Computed values

TaW4 (C2/m), +2.4% biaxial strain in the (001) plane, other dimensions held
functional: DFT-PBEsol
mean distance to the nearest neighbour: 2.756 Å
shortest distance from Ta to its first shell of neighbours: 2.756 Å
longest distance from Ta to its first shell of neighbours: 2.827 Å

Pb₂SeTe (R3m)
functional: DFT-PBEsol
volume: 39.8 Å³/atom

Ge2Al2Te5 (P-3m1), +2.4% biaxial strain in the (0001) plane
functional: rev-vdW-DF2
strain normal to the (0001) plane: -2.033 %

L12 MnNi₃, -2.25% biaxial strain in (001), no Poisson relaxation
functional: DFT-PBE
calculated band gap: 0.00 eV
expt.: unstrained MnNi3 (ordered fcc, Pm-3m): band gap = 0 eV (metallic, no gap)

ZnCuSi (P-62m)
functional: DFT-PBEsol
volume: 13.8 Å³/atom

half-Heusler LuPtBi
functional: DFT-PBEsol
remark: without LO-TO splitting
highest zone-center phonon: 128 cm-1

In₄AlP₅ (R3m)
functional: GFN1-xTB (tight binding)
remark: without LO-TO splitting
highest zone-center phonon: 372 cm-1

VReS₃Te (P3m1)
functional: DFT (LDA)
density of states within about 0.2 eV of the Fermi level: 0.888 states/eV per atom
spin polarisation near the Fermi level: -13.75 %
largest spin moment on one atom: 0.328 μB